First-principles data

| crystal | symmetry | case | theory | surface formation energy [J/m²] |
|---|---|---|---|---|
| Bi2Mg8Te5 | C2 | (20-1) surface | r2SCAN+rVV10 | 0.53 |
| Na3Co4Sn13 (100) | Pm-3n | no spin | r²SCAN | 0.57 |